{"formula": "pristine anatase TiO2(101)", "case": "surface Ti atom (bonded to 5 O, and to N of the adsorbate; 0.8 Å below the adsorbate-free surface's top heavy atom) beside intact adsorbed N2O, surface concentration Γ = 0.86 nm⁻²", "xc": "r²SCAN on r²SCAN+rVV10 geometries", "Bader charge on Ti in the ground state [e]": 2.28, "Ti Bader charge (core-hole state, incl. hole charge) [e]": 2.09}